{"compound": "VAu7Cu8", "space_group": "I4/mmm", "system": "middle pair", "method": "HISS", "remark": "doubtful: it includes the strain energy of another functional's geometry", "pair interaction energy (negative = attractive) [eV]": -0.162}
{"compound": "BaCeN2", "space_group": "P63/mmc", "system": "(11-20) surface, 7.3 Å film", "method": "HSE", "calculated smallest direct gap [eV]": 1.302}
{"compound": "Ti6BP2", "space_group": "P-62m", "system": "(10-10) surface, 16.9 Å film", "method": "HSE", "remark": "doubtful: it includes the strain energy of another functional's geometry", "surface energy per unit area [J m⁻²]": 2.5}
{"compound": "CaZn₂Si₂", "space_group": "I4/mmm", "system": "arsenic substituting for silicon (As(Si)), 1 in 10", "method": "GGA-PBEsol", "average DOS within approximately ±0.4 eV of the Fermi level [states/eV per atom]": 0.285}
{"compound": "V15Al", "space_group": "Pm-3m", "system": "neutral V vacancy (site 3 of 4), 32-atom cell, Al-rich", "method": "r²SCAN", "remark": "doubtful", "E_f [eV]": 2.8}
{"compound": "IrRhNiAl3", "space_group": "P3m1", "system": "Si substituting for Al (next to 3 Ir, 2 Ni and 3 Rh), 1 in 18", "method": "GGA-PBEsol", "average DOS within approximately ±0.4 eV of the Fermi level [states/eV per atom]": 0.511}
{"compound": "Ti6Cu4In5Pb", "space_group": "Amm2", "method": "GGA-PBEsol", "V/N [Å³ per atom]": 17}
{"compound": "Pt₈Te(001) slab", "space_group": "I4/mmm", "system": "4.0 Å film", "method": "mBEEF", "remark": "doubtful", "average DOS within approximately ±0.2 eV of the Fermi level [states/eV per atom]": 1.266}
{"compound": "L12 FePd₃", "space_group": "Pm-3m", "system": "aluminum substituting for iron (Al(Fe)), 1 in 8", "method": "r²SCAN", "substitution energy [eV]": -1.8}
{"compound": "Rh₂ZnPdBi₈", "space_group": "I4/mmm", "method": "HSE", "Debye temperature from elastic constants [K]": 171.4}
{"compound": "ilmenite-type SnTiO₃", "space_group": "R-3", "method": "optPBE-vdW", "formation energy [eV per atom]": -2.6}
{"compound": "MoIn₂SbO₈", "space_group": "Cmmm", "system": "neutral oxygen-site vacancy (V(O)) (next to 1 In, 1 Mo and 1 Sb), 24-atom cell", "method": "r2SCAN+D3(BJ)", "remark": "not the ground state", "net spin magnetization integrated over the cell [μ_B]": 2, "maximum local spin moment [μ_B]": 0.585}